compound, system, functional, remark, quadrupole coupling C_Q of ¹⁷O [MHz], field-gradient asymmetry η
non-crystalline In-Zn oxide of metal composition In:Zn = 1:1, "O atom (bonded to 1 In and 3 Zn; 3.58 Å from the defect) at an O vacancy (charge +2; the missing O was bonded to 2 In and 2 Zn; nearest metals Zn at 2.3 Å, In at 2.5 Å, In at 2.7 Å, Zn at 3.1 Å and Zn at 3.2 Å)", r2SCAN meta-GGA, such values missed their lab check; a learned potential made the glass, -1.55, 0.69